{"compound": "diamond cubic Si", "space_group": "Fd3̄m, no. 227", "system": "Cu–Zn complex (Cuᵢ–Zn_{Si}), charge 0, spin 1/2, about Cs symmetry, nucleus: Si with 4 Si at 2.36 to 2.37 Å, 3.82 Å from the atom with the most spin, mean of 2 alike", "method": "HSE06", "Voronoi atomic spin population ρ [electrons]": 0.029, "Ns↑ − Ns↓ in the atom's PAW sphere [electrons]": 0.002, "p-orbital spin population in the atom's PAW sphere [electrons]": 0.012, "d-projected spin magnetization within the atom's PAW sphere [electrons]": 0.001}